DFT results

Task: estimate the r2SCAN+rVV10 result for BaDy2Se4 (space group Pnma).
Answer: average QTAIM charge of Ba 1.45 e, average QTAIM charge of Dy 1.90 e and average QTAIM charge of Se -1.31 e

Task: estimate the r2SCAN result for Li3Cd2Cl7 (space group Cmc2_1).
Answer: average QTAIM charge of Li 0.92 e, average QTAIM charge of Cd 1.24 e and average QTAIM charge of Cl -0.75 e

Task: estimate the r2SCAN result for Ba2Zn15In2 (space group R-3m).
Answer: average QTAIM charge of Ba 1.10 e, average QTAIM charge of Zn -0.14 e and average QTAIM charge of In -0.08 e

Q: What does r2SCAN give for Ba4LaTiNb3O15 (space group P3m1)?
A: The average QTAIM charge of Ba is 1.59 e, the average QTAIM charge of La is 2.22 e, the average QTAIM charge of Ti is 2.31 e, the average QTAIM charge of Nb is 2.80 e and the average QTAIM charge of O is -1.29 e.

Task: estimate the r2SCAN result for B2 plutonium arsenide.
Answer: average QTAIM charge of Pu 1.31 e and average QTAIM charge of As -1.31 e

Task: estimate the r2SCAN result for K5Y2Si4O13F (space group P21/m).
Answer: average QTAIM charge of K 0.86 e, average QTAIM charge of Y 2.31 e, average QTAIM charge of Si 3.31 e, average QTAIM charge of O -1.64 e and average QTAIM charge of F -0.86 e

Task: estimate the r2SCAN result for CrGePO (space group P4/nmm).
Answer: average QTAIM charge of Cr 1.45 e, average QTAIM charge of Ge 0.52 e, average QTAIM charge of P -0.62 e and average QTAIM charge of O -1.35 e

Q: What does r2SCAN give for BaMg2ZnIn (space group I4mm)?
A: The average QTAIM charge of Ba is 1.19 e, the average QTAIM charge of Mg is 1.21 e, the average QTAIM charge of Zn is -1.68 e and the average QTAIM charge of In is -1.94 e.

Q: What does r2SCAN+rVV10 give for C13H11NNiO6 (space group P-1)?
A: The average QTAIM charge of N is -1.31 e, the average QTAIM charge of H is 0.28 e, the average QTAIM charge of Ni is 1.36 e, the average QTAIM charge of C is 0.33 e and the average QTAIM charge of O is -1.25 e.

Task: estimate the r2SCAN+rVV10 result for Y3Se4 (space group C2/m).
Answer: average QTAIM charge of Y 1.87 e and average QTAIM charge of Se -1.40 e

Task: estimate the r2SCAN+rVV10 result for C8H18Si2 (space group P2_1/c).
Answer: average QTAIM charge of Si 2.96 e, average QTAIM charge of C -0.80 e and average QTAIM charge of H 0.03 e

Q: What does r2SCAN give for YMgCuAg (space group F-43m)?
A: The average QTAIM charge of Y is 1.61 e, the average QTAIM charge of Mg is 1.48 e, the average QTAIM charge of Cu is -1.42 e and the average QTAIM charge of Ag is -1.67 e.

Task: estimate the r2SCAN+rVV10 result for As (space group Cmce).
Answer: average QTAIM charge of As 0.00 e

Q: What does r2SCAN give for Pd6Ag5Au (space group C2/m)?
A: The average QTAIM charge of Pd is -0.09 e, the average QTAIM charge of Ag is 0.15 e and the average QTAIM charge of Au is -0.20 e.

Task: estimate the r2SCAN+rVV10 result for Cs4SnO4 (space group P2_1/c).
Answer: average QTAIM charge of Cs 0.81 e, average QTAIM charge of Sn 2.23 e and average QTAIM charge of O -1.37 e

Task: estimate the r2SCAN result for La2TaS6 (space group P2_1/c).
Answer: average QTAIM charge of La 1.95 e, average QTAIM charge of Ta 2.20 e and average QTAIM charge of S -1.02 e

Task: estimate the r2SCAN result for ZrCu4Al2 (space group P2_1/m).
Answer: average QTAIM charge of Zr 1.56 e, average QTAIM charge of Cu -1.07 e and average QTAIM charge of Al 1.36 e

Task: estimate the r2SCAN+U result for MoO2Te (space group P-1).
Answer: average QTAIM charge of Mo 1.94 e, average QTAIM charge of O -1.27 e and average QTAIM charge of Te 0.60 e

Q: What does r2SCAN give for Sc5HfGa3 (space group P6_3/mcm)?
A: The average QTAIM charge of Sc is 1.25 e, the average QTAIM charge of Hf is 0.50 e and the average QTAIM charge of Ga is -2.25 e.

Task: estimate the r2SCAN+U result for Y2MgNiO6 (space group R-3).
Answer: average QTAIM charge of Y 2.24 e, average QTAIM charge of Mg 1.75 e, average QTAIM charge of Ni 1.57 e and average QTAIM charge of O -1.30 e

Q: What does r2SCAN give for Sc4CPSe2 (space group P2/m)?
A: The average QTAIM charge of Sc is 1.71 e, the average QTAIM charge of C is -2.23 e, the average QTAIM charge of P is -1.85 e and the average QTAIM charge of Se is -1.37 e.

Task: estimate the r2SCAN result for YPt2B2 (space group C2/c).
Answer: average QTAIM charge of Y 1.87 e, average QTAIM charge of Pt -0.94 e and average QTAIM charge of B 0.01 e

Q: What does r2SCAN give for Nb2VIn (space group P4/mmm)?
A: The average QTAIM charge of Nb is 0.16 e, the average QTAIM charge of V is 0.29 e and the average QTAIM charge of In is -0.61 e.

Q: What does r2SCAN give for La3Pt3Ge (space group C2/m)?
A: The average QTAIM charge of La is 1.51 e, the average QTAIM charge of Pt is -1.45 e and the average QTAIM charge of Ge is -0.19 e.